DFT results

crystal  symmetry  system  method  result
Fe6PtNi  Fm-3m  biaxially strained by +1.5% in the (110) plane  PBEsol  V/N 11.8 Å³ per atom
MnPt14Sn  P4/mmm  -  r2SCAN  net magnetic moment μ 0.33 μB per atom